DFT results

PBE0-D3(BJ) gives gaseous Ge(OiPr)2 a d_min(Ge-O), central atom to ligand of 1.768 angstrom, a longest Ge-O bond length, centre to ligand of 1.793 angstrom, a partial charge on the central Ge from IAO population analysis of 0.81 e and a q(Ge) of the central atom from Bader analysis of 1.26 e.
PBE0-D3(BJ) predicts that gaseous [Ge(OiPr)2]2 has a d_min(Ge-O), central atom to ligand of 1.795 angstrom, a longest Ge-O bond length, centre to ligand of 2.007 angstrom, a partial charge on the central Ge from IAO population analysis of 0.77 e, a q(Ge) of the central atom from Bader analysis of 1.33 e and a spacing between the two central atoms of 3.175 angstrom.